First-principles data

Within PBEsol, Ga5Be2Ti8Hf12Sb9 [No. 189] is found to have a density of 10.13 g/cm^3, a formation energy ΔEcp relative to the most competing phases of -6 meV atom⁻¹ and a DOS at the Fermi level of 0.52 per eV per atom.
Zn2GeSe4 [No. 121] was studied in r2SCAN+rVV10, where its density equals 5.14 g/cm^3, its formation energy ΔEcp relative to the most competing phases equals 5 meV atom⁻¹ and its cohesive energy Ec equals 3.20 eV per atom.
Au5Ba [No. 191] was studied in r2SCAN, where its density equals 13.94 g/cm^3, its formation energy ΔEcp relative to the most competing phases equals -38 meV atom⁻¹, its cohesive energy Ec equals 3.65 eV per atom and its DOS at the Fermi level equals 0.48 per eV per atom.
half-Heusler LiZnAs [F-43m] was studied in r2SCAN, where its density equals 4.75 g/cm^3, its formation energy ΔEcp relative to the most competing phases equals -123 meV atom⁻¹ and its cohesive energy Ec equals 2.60 eV per atom. When it is measured, the density is 4.58 g/cm³ (zincblende).
Within PBEsol, Nb4Sr3O8Te [No. 12] is found to have a density of 6.02 g/cm^3 and a formation energy ΔEcp relative to the most competing phases of 30 meV atom⁻¹.
Rb2W3Mo3Te3Se3 [P-6] was studied in r2SCAN+rVV10, where its density equals 7.44 g/cm^3 and its cohesive energy Ec equals 4.92 eV per atom.
Within r2SCAN+rVV10, InHgAgSe3 [No. 20] is found to have a density of 6.68 g/cm^3, a formation energy ΔEcp relative to the most competing phases of 4 meV atom⁻¹ and a cohesive energy Ec of 2.86 eV per atom.
MoO3 [Pbcm] was studied in r2SCAN+U, where its density equals 4.45 g/cm^3 and its formation energy ΔEcp relative to the most competing phases equals 6 meV atom⁻¹. Experiment gives MoO3 (orthorhombic layer structure, Pbnm, Pnma) a density of 4.709 g/cm³ (298 K, from lattice parameters).
Within r2SCAN+U, Co3CuO4 [No. 140] is found to have a density of 6.53 g/cm^3 and a formation energy ΔEcp relative to the most competing phases of 47 meV atom⁻¹.
Within r2SCAN, GaV(BO3)2 [R-3] is found to have a density of 4.51 g/cm^3, a formation energy ΔEcp relative to the most competing phases of 2 meV atom⁻¹ and a cohesive energy Ec of 6.18 eV per atom.
Within r2SCAN, Ga2MgGeN4 [No. 82] is found to have a density of 5.27 g/cm^3, a formation energy ΔEcp relative to the most competing phases of 41 meV atom⁻¹ and a cohesive energy Ec of 4.46 eV per atom.
Within r2SCAN+U, Ni7O8 [Fm-3m] is found to have a density of 6.27 g/cm^3 and a formation energy ΔEcp relative to the most competing phases of -15 meV atom⁻¹.